Calculated properties

TaNbCo2Si4 in P-4m2; hybrid DFT (HSE06) (remark: doubtful: it includes the strain energy of another functional's geometry); formation energy per atom -0.13 eV atom⁻¹